| compound | space group | case | method | remark | result | experiment |
|---|---|---|---|---|---|---|
| YGaN2 | R-3m | - | WC | - | hole mass (harmonic mean over directions) 0.678 m_e | - |
| Zn3SO2 | Cmc21 | - | DFT-PBE | - | hole mass (harmonic mean over directions) 0.464 m_e | - |
| InSe | - | sheet, +0.75% biaxial strain in its plane | DFT-PBEsol | - | hole mass (harmonic mean over directions) 3.872 m_e; energy relative to the unstrained cell 0.788 meV/atom; mean in-plane stress, positive in tension 0.529 N/m | - |
| 6H-SiC | P63mc | - | GLLB-SC | - | hole mass (harmonic mean over directions) 0.498 m_e | hole mass = 1 m_e (6H, single overall value) |
| HfO2 | C2/m | (100) biaxial strain, ε = -1.6% | DFT-PBE | doubtful | hole mass (harmonic mean over directions) 3.437 m_e | - |
| BiOBr | Pnma | (001) biaxial strain, ε = +1.5% | DFT-r2SCAN | - | hole mass (harmonic mean over directions) 1.114 m_e; energy relative to the unstrained cell 2.540 meV/atom; mean in-plane stress, positive in tension 1.174 GPa | - |
| InNbO4 | Cmmm | +2% biaxial (001) strain at constant perpendicular cell length | DFT (LDA) | - | hole mass (harmonic mean over directions) 1.985 m_e; energy relative to the unstrained cell 12.23 meV/atom; mean in-plane stress, positive in tension 7.594 GPa | - |
| Li4Br3Cl | Pm-3m | - | revPBE | doubtful | hole mass (harmonic mean over directions) 0.985 m_e | - |